Computed values

Crystal, Symmetry, Case, Theory, Remark, Result
BaAuSn, P6_3/mmc, -0.75% biaxial strain in the (11-20) plane, DFT (r2SCAN), -, lattice parameter along the a axis 4.697 angstrom; c-axis length 9.926 angstrom; volumetric mass density 7.872 g cm⁻³; mean nearest-neighbour (NN) spacing 3.029 angstrom; smallest first-neighbour distance of barium 3.654 angstrom; longest center-to-vertex distance in the Ba coordination polyhedron 3.698 angstrom
ordered Mg0.5Hg0.5Se, P-4m2, -, hybrid DFT (HSE06), -, mean atomic volume 28 A^3/atom
tetradymite (Bi2Te2S), R-3m, "-3% uniaxial strain along [11-20], other dimensions held", DFT-LDA, without LO-TO splitting, highest Γ-point phonon frequency 205 cm^-1
HgZn2SSe2, Imm2, -, hybrid DFT (HSE06), -, calculated VBM–CBM gap 1.4 eV